Computed values

Si0.5Ge0.5(100), with OH on each dimer's Si and H on its Ge, on alternate sides of the row versus amorphous SiO2 with 4.1 OH per nm², initial uptake of HfCl4 with no inhibitor, precursor pressure at the surface 10 Pa by transition-state theory on optB88-vdW//r2SCAN+rVV10 (no better than guessing on published processes) (remark: r2SCAN+rVV10 missed its lab check on sticking probabilities; first steps on ideal surfaces, not a film's selectivity; one patch of a glass that a learned potential made; the slab has a lower form; this approach missed its lab check on selectivity) → log₁₀ of the hydroxylated SiGe-to-SiO2 uptake rate ratio at 150 °C 0.0, log₁₀ of the hydroxylated SiGe-to-SiO2 uptake rate ratio at 250 °C 0.0, log₁₀ of the hydroxylated SiGe-to-SiO2 uptake rate ratio at 350 °C -0.2